At the r2SCAN level, Sr2SO (P4/mmm) shows a computed E_g of 2.57 eV.
At the HSEsol level, Sn2ZrTiO6 (R3m) shows a computed E_g of 3.26 eV.
According to HSEsol, Cs2OsBr6 (Fm-3m) has a computed E_g of 0.00 eV.
According to PBEsol, ordered Ta0.5Nb0.5W2 (F-43m) has a computed E_g of 0.00 eV.
Experiment gives CuGaSSe (I-42d) an optical gap of 1.92 eV (absorption). At the r2SCAN level, CuGaSSe (Cc) shows a computed E_g of 0.84 eV.
According to optB88-vdW, tetragonal PbTiO3 (P4mm) (+0.8% uniaxial strain along [110]) has a computed E_g of 1.63 eV.
As measured, Si (BC8, Ia-3) at ambient pressure has a band gap of 0.03 eV (direct). At the PBEsol level, elemental silicon (Ia-3) (at 4.5 GPa) shows a computed E_g of 0.00 eV.
According to PBEsol, PdNi3GeSi3 (Pm) (+2% uniaxial strain along [010]) has a computed E_g of 0.00 eV.
According to PBE+rVV10L, Ru4Ge3C (R3) (remark: doubtful: the gap is so narrow that the bands may be crossed or inverted) has a computed E_g of 0.06 eV.
Measurements on unstrained KTa0.5Nb0.5O3 (alloy) find a band gap of 3.6 eV. According to PBEsol, K2TaNbO6 (P4/mmm) (+3.6% shear strain between [001] and [100]) has a computed E_g of 1.54 eV.
According to GLLB-SC, Sr2TiSnO6 (P4/mmm) (at 4 GPa) has a computed E_g of 4.13 eV.
According to GW (G₀W₀@PBEsol), CaMg2Bi2 (P-3m1) has a computed E_g of 1.03 eV.